Computed values

crystal & system & functional & remark & ΔE, separated reactants → adsorbed products [eV] & reaction energy including product desorption, relative to the separated reactants [eV] \\
\hline
amorphous HfO2 film surface with an areal OH density of 6.7/nm² & reaction O-H* + HfCp2Me2 → O-Hf(C5H5)2Me* + CH4 (HfCp2Me2 = bis(cyclopentadienyl)dimethylhafnium) at a full inhibitor layer of butanethiol (bound by BuSH + OH* → C4H9S* + H2O; 3.3 per nm²), less one molecule per cell,, 1.19 nm² of surface per supercell & rev-vdW-DF2//r2SCAN+rVV10 & not checked against measurements; one patch of a glass that a learned potential made & -2.44 & -2.35 \\